Calculated properties

formula  method  remark  thermodynamic energy threshold E$_{thr}$ at 0 K [eV]
gas-phase electron–NiCl(NH$_2$) collision process yielding the Ni(NH$_2$)⁺ fragment ion, a neutral Cl atom and 2 free electrons  CCSD(T)//ωB97X-D3(BJ)  not checked against measurements  11.83